crystal  space group  case  functional  remark  CBM effective mass [m_0]  observed
ordered Sr5N2Se0.5S1.5  P1  -  r²SCAN  -  0.31  -
Al2BiLaO6  P-3m1  -  r²SCAN  -  0.48  -
BeO2  Pa-3  -  r2SCAN+D4  -  1.74  -
CdPbS2  P3m1  at 2 GPa  r²SCAN  -  0.41  -
InS2Sc  P63/mmc  -1% biaxial strain in the (10-10) plane  LDA  -  0.40  -
LaBaO2Br  I4mm  -  revTPSS  -  0.49  -
weberite-type La3NbO7  Pnma  +2.4% biaxial strain in the (100) plane, other dimensions held  r²SCAN  doubtful  1.51  -
3R-copper indium oxide  -  +1.5% shear strain between [1-100] and [11-20]  HLE16  -  0.41  -
FGeSr  R-3m  -  LDA  -  0.08  -
ordered PbZr0.5Ti0.5O3  Pmm2  -0.75% biaxial strain in the (001) plane  r2SCAN+rVV10  doubtful  1.12  -
beryllium nitride  P63/mmc  +1.5% biaxial strain in the (0001) plane  rMS-RPBEl  -  0.34  -
AsBeCaH  P3m1  -  r2SCAN+SOC  -  0.53  -
AsITe  P21/m  -  SCAN  -  0.24  -
As6Ga7Sb  R3m  -  TASK  -  0.06  -
Al5As2N3  C2  -  r²SCAN  -  0.30  -
platinum pernitride  Pa-3  -1% biaxial strain in the (111) plane  r2SCAN+rVV10  -  0.60  -
C8H6S2  P21/c  +1.5% uniaxial strain along [001]  rVV10  -  2.68  -
CdI3Na  R-3  +2% biaxial strain in the (0001) plane  r²SCAN  -  0.32  -
CuAg3C4N4S4  P1  -  r²SCAN  -  0.69  -
6H-SiC  P63mc  -  GLLB-SC  -  0.59  electron mass 0.61 m_e (6H)
Ba2MnS3  Pnma  on the lattice of Ba2ZnS3  r²SCAN  -  1.26  -
ordered Sn0.5Ge0.5Se  Pm  -  LDA  -  0.31  -
Cs3Cl2Br  P-6m2  +1.6% uniaxial strain along [0001]  LDA  -  0.39  -
Ag3F7Ge  R3m  +3% uniaxial strain along [11-20]  GGA-PBEsol  -  0.44  -
BGaMgSSe2Te  P1  -  r²SCAN  doubtful  0.26  -
Cd2Pb3S5  I4/mmm  +0.75% biaxial strain in the (100) plane  HISS+SOC  -  0.22  -
PbHg3S4  P-43m  -  HISS  -  0.39  -
C5H10N10S2  P-1  -  rVV10  doubtful: two programs disagree under rVV10  2.49  -
BiOSe  I4/mmm  -  PBEsol+D3(BJ)  doubtful: the gap is so narrow that the bands may be inverted  0.25  -
B6NP5  Pmm2  -1.5% biaxial strain in the (001) plane  LDA  -  0.40  -
C3H5N9  P-1  +1.5% biaxial strain in the (001) plane  rVV10  -  2.43  -
AsCF5N2OS2  P21/c  -  N12  doubtful  7.66  -